Simulation summary

Si(CH3)2(OC(CH3)(CHC(CH3)(O))) adsorbed on Ir(111) | rev-vdW-DF2 | shortest bond from adsorbate O to surface Ir 2.13 Å | shortest bond from adsorbate C to surface Ir 2.15 Å | shortest bond from adsorbate Si to surface Ir 2.38 Å | longest C-C bond length within the adsorbate 1.54 Å | longest C-O bond length within the adsorbate 1.41 Å | O-Si bond length within the adsorbate 1.71 Å